Calculated properties

With DFT (r2SCAN), we obtain for the (10-10) surface of Ti5Si3C (space group P63/mcm) a work function of 4.57 eV.
Calculations on Y3ZrN4 (yttrium zirconium nitride) (space group Pm-3m, cubic) with DFT (r2SCAN) yield a volumetric mass density of 6.20 g cm⁻³, an E_hull (compound itself excluded from the hull) of 41 meV atom⁻¹, a cohesive energy (E_coh) of 6.58 eV per atom and a D(E_F) of 0.14 per eV per atom.
Calculations on Be3MgPo2Te2 (space group P-4m2, tetragonal) with an optimally tuned hybrid (PBE-based, with a spin-orbit correction) yield a theoretical lowest direct band gap minus fundamental band gap from the optimally tuned hybrid of 0.02 eV.
Calculations on TiTaN (titanium tantalum nitride) (space group P2_1/m, monoclinic) with DFT (r2SCAN) yield a magnetization M of 0.00 μB per atom.
Calculations on CoMn3Mo2N6 (cobalt manganese molybdenum nitride) (space group R3m, rhombohedral) with DFT (r2SCAN) yield a volumetric mass density of 7.19 g cm⁻³, an E_hull (compound itself excluded from the hull) of 31 meV atom⁻¹ and a cohesive energy (E_coh) of 5.03 eV per atom.
Calculations on Al2GeIn6N10Zn (space group P1, triclinic) with DFT (r2SCAN) yield an incompressibility of 157 GPa.
Calculations on intermetallic Hf3TaPd5 (space group P4/nmm, tetragonal) with DFT (r2SCAN) yield a shear modulus G of 57 GPa and a Young's modulus E of 153 GPa.
With DFT (r2SCAN), we obtain for KNiZnGa4 (space group P4/mmm) a volumetric mass density of 5.28 g cm⁻³, an E_hull (compound itself excluded from the hull) of 216 meV atom⁻¹, a cohesive energy (E_coh) of 2.68 eV per atom and a D(E_F) of 0.45 per eV per atom.